First-principles data

yttrium disilicide (P6/mmm), Pt_Si, 1 in every 16 substituted by r2SCAN meta-GGA -> density of states within about 0.4 eV of the Fermi energy 0.407 states/eV per atom
RuSiTi (Pnma) by r2SCAN meta-GGA -> density of states within about 0.4 eV of the Fermi energy 0.441 states/eV per atom
Al₅Ni₄Ti (P4/mmm), Zn_Ni (site 2 of 2), 1 in every 16 substituted by HSE06 hybrid DFT -> density of states within about 0.4 eV of the Fermi energy 0.332 states/eV per atom
Ba2IrPtGe (P4/nmm) by r²SCAN+SOC -> density of states within about 0.4 eV of the Fermi energy 0.395 states/eV per atom
CaPdRuGe2 (I-4m2), In substituting for Pd, 1 in 5 by rev-vdW-DF2 -> density of states within about 0.4 eV of the Fermi energy 0.506 states/eV per atom
Hf6IrSb2 (P31m) by DFT (PBEsol) -> density of states within about 0.4 eV of the Fermi energy 0.625 states/eV per atom
FeIr₃La₂P₄ (P4̄m2) by HISS -> density of states within about 0.4 eV of the Fermi energy 0.296 states/eV per atom
Ni₂NpSi₂ (I4/mmm) by DFT (PBEsol) -> density of states within about 0.4 eV of the Fermi energy 1.672 states/eV per atom, maximum spin magnetic moment on a single atom 3.219 μ_B
CoFe₂Mn₄Ni₃Pd₂ (I4mm) by r²SCAN+rVV10 -> density of states within about 0.4 eV of the Fermi energy 0.479 states/eV per atom, spin polarization near the Fermi level -43.04 %, maximum spin magnetic moment on a single atom 3.990 μ_B
C₂MnRuY (I4̄m2), neutral Va_Mn, 25-atom simulation cell by HSE06 hybrid DFT -> density of states within about 0.4 eV of the Fermi energy 0.327 states/eV per atom, spin polarization near the Fermi level 18.01 %, net spin magnetic moment per cell 5.576 μ_B, maximum spin magnetic moment on a single atom 2.066 μ_B
AlBaCaPt (R3m), Au_Pt, 14.3% Au substitution by HSE06 hybrid DFT -> density of states within about 0.4 eV of the Fermi energy 0.746 states/eV per atom
Cu3AsS4 (P-43m), O substituting for S, 1 in 16 by BEEF-vdW -> density of states within about 0.4 eV of the Fermi energy 0.382 states/eV per atom
Cu₅La₄Y (P4/mmm) by r2SCAN meta-GGA -> density of states within about 0.4 eV of the Fermi energy 0.877 states/eV per atom
Co₅Pd₃ (I4/mmm), neutral Co_Pd (next to 10 Co and 2 Pd), 32-atom simulation cell by GAM -> density of states within about 0.4 eV of the Fermi energy 1.155 states/eV per atom, spin polarization near the Fermi level -77.85 %, net spin magnetic moment per cell 43.5 μ_B, maximum spin magnetic moment on a single atom 1.988 μ_B
SrPtAl2 (R-3m), neutral B interstitial, 32-atom cell by HISS -> density of states within about 0.4 eV of the Fermi energy 0.322 states/eV per atom
Co₄Ni₄Ti (I4/mmm) by r2SCAN meta-GGA (remark: doubtful) -> density of states within about 0.4 eV of the Fermi energy 0.925 states/eV per atom, spin polarization near the Fermi level -68.30 %, maximum spin magnetic moment on a single atom 1.704 μ_B
BiInMg (Pnma) by optB88-vdW -> density of states within about 0.4 eV of the Fermi energy 0.243 states/eV per atom
HgPb₂Te₄Zn (P2/m) by DFT (PBEsol) -> density of states within about 0.4 eV of the Fermi energy 0.304 states/eV per atom
Ba₃CaO₁₂Ru₄ (Amm2) by DFT (PBEsol) -> density of states within about 0.4 eV of the Fermi energy 0.575 states/eV per atom, spin polarization near the Fermi level -8.97 %, formation energy referenced to the Pnma phases of CaRuO₃ and BaRuO₃ 28.03 meV/atom
Al₁₁Sr₃ (Immm), neutral Va_Al (5-fold site), 42-atom simulation cell by BEEF-vdW -> density of states within about 0.4 eV of the Fermi energy 0.408 states/eV per atom
CuNiRu₂ (P2/m) by HISS -> density of states within about 0.4 eV of the Fermi energy 0.778 states/eV per atom
ScRuSi (P-62m) by r2SCAN meta-GGA -> density of states within about 0.4 eV of the Fermi energy 0.262 states/eV per atom
In₅PtY₃ (P31m) by HSE06 hybrid DFT -> density of states within about 0.4 eV of the Fermi energy 0.231 states/eV per atom
Ge₅Ni₄Pt₄Si₃ (Cm) by r²SCAN+rVV10 -> density of states within about 0.4 eV of the Fermi energy 0.307 states/eV per atom
Al₃Hf₁₂Sn (P4/mmm), neutral Sn_Al (site 1 of 2), 32-atom simulation cell by DFT (PBEsol) -> density of states within about 0.4 eV of the Fermi energy 0.879 states/eV per atom
GeHf₄Ni (I422), neutral Hf_Ni, 24-atom simulation cell by HSE06 hybrid DFT -> density of states within about 0.4 eV of the Fermi energy 0.750 states/eV per atom
HfSe₃TeTi (P2₁/m) by r2SCAN meta-GGA (remark: doubtful: the average over energy may be far from the value at the Fermi level itself, and can even change the other way) -> density of states within about 0.4 eV of the Fermi energy 0.318 states/eV per atom
InLaNi₂ (Pmma), Hg_In, 1 in every 8 substituted by HSE06 hybrid DFT -> density of states within about 0.4 eV of the Fermi energy 0.417 states/eV per atom
Al₃BaMn (Pm3̄m) by r2SCAN meta-GGA -> density of states within about 0.4 eV of the Fermi energy 0.374 states/eV per atom
γ-titanium aluminide (P4/mmm), Rh_Ti, 25% Rh substitution by SCAN+rVV10 -> density of states within about 0.4 eV of the Fermi energy 0.722 states/eV per atom
Zn2Ga (I4/mmm), neutral Zn vacancy, 27-atom cell by r2SCAN meta-GGA (remark: doubtful) -> density of states within about 0.4 eV of the Fermi energy 0.252 states/eV per atom
Bi₂Ge₃Te₆ (Cm), Sb_Te (site 4 of 6), 1 in every 18 substituted by DFT-LDA -> density of states within about 0.4 eV of the Fermi energy 0.182 states/eV per atom